Calculated properties

According to DD-PBE0 on HSE06 geometries, a complex of a carbon vacancy defect and an arsenic atom occupying a silicon lattice site in 4H-SiC (4H polytype, charge +2, spin 1/2, on the hexagonal site of C and the hexagonal site of Si, about C3v symmetry, nucleus: Si with 4 C at 1.87 to 1.90 Å, 3.15 Å from the atom with the most spin, mean of 3 alike) (remark: the isotropic part lacks core polarization) has a ²⁹Si isotropic hf coupling (Axx + Ayy + Azz)/3 of -10.6 MHz and an anisotropic HF interaction constant b for ²⁹Si (defined by A∥ = a + 2b) of -1.96 MHz.

At the r2SCAN on HSE06 geometries level, a complex of a fluorine interstitial defect and zinc at a substitutional site in Si (charge +1, spin 1, about Cs symmetry, nucleus: Si with 3 Si at 2.32 to 2.34 Å and 1 Zn at 2.42 Å, 4.2 Å from the atom with the most spin, mean of 2 alike) (remark: the ground state is unsure; not fully relaxed; sensitive to the k-mesh; the isotropic part lacks core polarization) shows a ²⁹Si isotropic hf coupling (Axx + Ayy + Azz)/3 of -23.0 MHz and an anisotropic HF interaction constant b for ²⁹Si (defined by A∥ = a + 2b) of -12.6 MHz.